Simulation summary

gas-phase dissociation GaMe3(OMe2) → GaMe3 + Me2O by ωB97M-V//ωB97X-D3(BJ) (remark: not checked against measurements) -> D_0 0.53 eV
gaseous PCl2(OtBu), name: (tert-butoxy)dichlorophosphine by binary-encounter-Bethe (BEB) theory on Hartree-Fock orbitals with an ωB97M-V threshold (remark: not checked against measurements) -> total electron ionization cross section at 10 eV 0.0428 Å², total electron ionization cross section at 12 eV 0.373 Å², total electron ionization cross section at 15 eV 1.87 Å², total electron ionization cross section at 20 eV 6.24 Å², total electron ionization cross section at 30 eV 12.9 Å², total electron ionization cross section at 50 eV 18.8 Å²
amorphous SiO$_2$ surface bearing 4.1 OH groups per nm², Mo(CO)6 adsorbed on a full inhibitor layer of HCOOH (bound by HCOOH + OH* → CHO2* + H2O; 4.1 per nm²), lateral cell area: 1.45 nm² by transition-state theory on HSE06-D3(BJ)//r²SCAN+rVV10 (remark: not checked against measurements; one patch of a glass that a learned potential made; the slab has a lower form; with estimated vibrations) -> activation energy of non-dissociative desorption at 250 °C (Arrhenius) 0.48 eV, log10 of the molecular desorption rate constant in s⁻¹ at 150 °C 10.6, log10 of the molecular desorption rate constant in s⁻¹ at 250 °C 11.8, log10 of the molecular desorption rate constant in s⁻¹ at 350 °C 12.5
clean (110) facet of Mo, tetraisopropoxohafnium adsorbed, lateral cell area: 1.54 nm² by r²SCAN+rVV10 -> minimum Hf(molecule)–Mo(surface) distance 2.82 angstrom, minimum O(molecule)–Mo(surface) distance 2.11 angstrom, largest Hf-O bond stretch on adsorption 11 %, Bader charge of the adsorbate -0.57 e
β-gallium oxide [C2/m, #12], Ge$_\text{Ga}$-V$_\text{Ga}$ complex, charge 0, spin 1, on the Ga site with 4 O at a mean 1.84 Å and the Ga site with 4 O at a mean 1.84 Å, about C2h symmetry, nucleus: Ga with 6 O at 1.92 to 2.08 Å, 1.98 Å from the atom with the most spin, mean of 4 alike by PBEsol on HSE06 geometries (remark: the isotropic part lacks core polarization) -> isotropic hf interaction constant a of ⁶⁹Ga -47.5 MHz, dipolar hyperfine coupling T(⁶⁹Ga) (A∥ = A$_{iso}$ + 2T) -0.16 MHz
Zn(iPr-amd)(C2H5) adsorbed on Cu(111), iPr-amd: N,N'-diisopropylacetamidinate by rev-vdW-DF2 (remark: some starts fell apart, so it may be short-lived) -> ΔZPVE on adsorption -0.01 eV, net atoms-in-molecules (AIM) charge of the adsorbate -0.12 e, work-function difference between the surface with and without the adsorbate, one adsorbate per 1.41 nm² -1.05 eV, upper end of the adsorbate's harmonic vibrational spectrum 3065 cm-1
the (121) twin boundary in MnP-type NiSi by LAK + Landauer transport (remark: the same calculation in r2SCAN missed its lab check on pure metals' clean boundaries) -> specific resistance 1.69 fΩ m², average electron reflection coefficient 49.8 %, conductance per area from the Landauer formula 0.2953 ×10¹⁵ S/m²
gaseous toluene by binary-encounter-Bethe (BEB) theory on Hartree-Fock orbitals with an ωB97M-V threshold (remark: not checked against measurements) -> electron collisional ionisation rate coefficient in a Maxwellian plasma with kT_e = 2 eV 5.6e-16 m³/s, electron collisional ionisation rate coefficient in a Maxwellian plasma with kT_e = 3 eV 3.8e-15 m³/s, electron collisional ionisation rate coefficient in a Maxwellian plasma with kT_e = 5 eV 2.2e-14 m³/s, electron collisional ionisation rate coefficient in a Maxwellian plasma with kT_e = 10 eV 1.1e-13 m³/s